Simulation summary

rutile SnO2 (P42/mnm, #136), Co_Sn center, charge -1, spin 2, about D2h symmetry, nucleus: Sn with 6 O at 2.05 to 2.09 Å, 3.68 Å from the atom with the most spin, mean of 4 alike | HSE (remark: the isotropic part lacks core polarization) | isotropic component of the tin-119 hyperfine tensor -3.01 MHz | axial component b of the tin-119 hyperfine tensor (A∥ = A_iso + 2b) -1.52 MHz